Q: What does harmonic transition-state theory on RPBE//rev-vdW-DF2 give for the reaction CH3CH2OH* → CH3CH2O* + H* on Mo(110)?
A: The log10 of the forward rate constant in s⁻¹ (200 °C) is 11.5, the log10 of the forward rate constant in s⁻¹ (300 °C) is 11.7, the log10 of the forward rate constant in s⁻¹ (400 °C) is 11.9, the log10 of the backward rate constant in s⁻¹ (300 °C, per site at unit coverages) is -1.1 and the log10 of the reaction probability per collision from the gas (300 °C) is -4.2.

Task: estimate the harmonic transition-state theory on optB88-vdW//rev-vdW-DF2 result for the reaction Ru(chd)(CO)3* → Ru(CO)3* + chd* on Ru(10-11) (chd: 1,3-cyclohexadiene) (remark: the same calculation in rev-vdW-DF2 missed its lab check on barriers; the saddle has no imaginary mode on a rigid slab; the barrier may be too low, as DFT didn't follow the whole path; an earlier saddle may be higher).
Answer: log10 of the forward rate constant in s⁻¹ (200 °C) 10.5, log10 of the forward rate constant in s⁻¹ (300 °C) 10.9, log10 of the forward rate constant in s⁻¹ (400 °C) 11.1 and log10 of the reaction probability per collision from the gas (300 °C) 0.0